DFT results

Task: estimate the MACE-MPA-0 (machine-learned potential) result for LiSr₄Ta₂NbO₁₂ (I4/mmm) (remark: doubtful: the cell and its end members may not have kept one structure).
Answer: enthalpy of mixing ΔH_mix from the Im3̄m end members LiSr₄Ta₃O₁₂ and LiSr₄Nb₃O₁₂ -0.300 meV atom⁻¹